Formula  Symmetry  experimental value  Functional  Result
Ba2CmF8  #12  -  hybrid DFT (HSE06)  calculated E_g 2.04 eV
SmRu2B2  #70  -  DFT (r2SCAN)  Ru-site V_zz 11.5 ×10²¹ V/m²; electric field gradient asymmetry η at the ruthenium nucleus 0.63; modulus of the ruthenium nuclear quadrupole coupling e²Qq/h 128 MHz; highest-frequency Ru NQR line 35.9 MHz; B-site V_zz -1.17 ×10²¹ V/m²; electric field gradient asymmetry η at the boron nucleus 0.64
CsTlMn2Br6  #15  -  r2SCAN+U+rVV10  largest local spin moment inside an integration sphere 4.40 μB; stabilization energy of the best altermagnetic state over the best competing magnetic state -0.2 meV per magnetic atom
Ba2SiSe4  #62  -  r2SCAN+rVV10  nearest-neighbour bond length d(Si–Se) 2.24 Å; nearest-neighbour bond length d(Ba–Se) 3.21 Å
SrIrGa  #129  -  DFT (r2SCAN)  L* (CIELAB colour) 75; CIELAB a* 1; b* (CIELAB color) 11; chroma in the CIE L*a*b* colour space 11
magnesium dihydride (MgH2)  #61  MgH2 (P42/mnm): refractive index 1.95 (at 589 nm, middle principal value)  r2SCAN shifted to the HSE06 gap  n_∞ 2.00; optical permittivity ε_opt 3.99; refractive index at 589 nm 2.06; optical birefringence (λ → ∞) 0.022; Δn(589 nm) 0.027; Abbe number 22
CaYAuGa  #99  -  DFT (r2SCAN)  DOS at the Fermi level (SOC included) 0.47 per eV per atom
Sc3Ni2Rh  #123  -  DFT (r2SCAN)  average volume per atom 15.9 Å³ per atom